Simulation summary

DFT (LDA) run on Ru2RhCo [P2/m] finished: shortest Rh–neighbor distance in the first coordination shell = 2.591 angstrom, first-shell Rh bond distance (max.) = 2.607 angstrom
DFT (PBEsol) run on IrRh2Al3 [No. 12] finished: shortest Rh–neighbor distance in the first coordination shell = 2.565 angstrom, first-shell Rh bond distance (max.) = 2.585 angstrom
DFT (PBEsol) run on Ir3Rh [No. 12] finished: shortest Rh–neighbor distance in the first coordination shell = 2.691 angstrom, first-shell Rh bond distance (max.) = 2.713 angstrom